First-principles data

* TiMoVO$_{6}$(100) surface [P4$_{2}$nm], film thickness 4.7 Å: HISS calculated band gap 0.00 eV
* Sr2OPo [P4/nmm]: r2SCAN+D3(BJ) calculated band gap 2.25 eV
* AgAu$_{3}$Hg$_{2}$O$_{8}$ [P$\bar{1}$]: mBJ calculated band gap 1.27 eV
* HfTi$_{3}$Au$_{4}$ [Fmm2]: r2SCAN meta-GGA calculated band gap 0.00 eV